Computed values

B3 ZnO, (001) in-plane biaxial strain of +2.25%, no out-of-plane cell relaxation | rigid-ion Morse (force field) | energy relative to the unstrained cell: 10.80 meV/atom | mean in-plane stress, positive in tension: 6.236 GPa
VZrTiN3 [I4mm] | RPBE | calculated band gap: 0.00 eV